DFT results

DFT-r2SCAN run on BeCd3TeS3 (R3m), on the lattice of BeHg3TeS3 (remark: without LO-TO splitting) finished: top zone-centre optical mode = 435 cm^-1
r²SCAN+rVV10 run on SnTiMoS5Se (Cm) finished: density ρ = 4.482 g/cm^3, average distance from each atom to its closest neighbor = 2.448 Å, a = 13.15 Å, cell parameter along the b axis = 3.429 Å, unit-cell parameter c = 8.581 Å, lattice parameter β (conventional cell) = 106.1 degrees
DFT-PBEsol run on W3Ge4 (I4/mmm) (remark: without LO-TO splitting) finished: top zone-centre optical mode = 265 cm^-1
DFT-HSE06 run on TiPtCu4 (F-43m), +4.5% shear strain between [110] and [001] finished: theoretical bandgap = 0.0 eV
MACE-MPA-0 (machine-learned potential) run on InB3Sb2As2 (Amm2), -4.5% biaxial strain in the (001) plane (remark: without LO-TO splitting) finished: top zone-centre optical mode = 487 cm^-1
MS0 run on ScVB4 (Immm) finished: D(E) averaged from about 0.2 eV below to about 0.2 eV above EF = 0.190 states/eV per atom
r²SCAN+D4 run on BaSrAgAuO4 (P-1) (remark: doubtful) finished: harmonic average of the effective mass of holes over crystal directions = 1.571 m_e
AM05 run on Al2Si2S3O3 (P1) (remark: doubtful) finished: effective mass of electrons = 0.56 m_e
PET-OMAD-S (machine-learned potential) run on Nb2VRh (P4/mmm), +4.5% biaxial strain in the (001) plane finished: lowest optical-branch frequency at the BZ center (negative for an imaginary mode) = 101.7 cm^-1
DFT-PBEsol run on BaCuSeF (P4/nmm) (remark: without LO-TO splitting) finished: top zone-centre optical mode = 275 cm^-1
DFT-PBEsol run on SrNiSeO6 (P312), at 2 GPa (remark: doubtful) finished: orientationally averaged electronic relative permittivity εr,∞ = 5.967, mean long-wavelength refractive index = 2.443
DFT-PBEsol run on BaSrBiSbO6 (R3) finished: mean atomic volume = 15 Å^3/atom